Task: estimate the r²SCAN result for Ca$_3$MgCu$_3$ (No. 11).
Answer: plasma frequency 3.70 eV, rms Fermi velocity 4.88 ×10⁵ m/s, resistivity times mean free path 18.9 ×10⁻¹⁶ Ω m², lowest plasma frequency 3.08 eV, highest plasma frequency 4.40 eV and resistivity times mean free path along best axis 14.0 ×10⁻¹⁶ Ω m²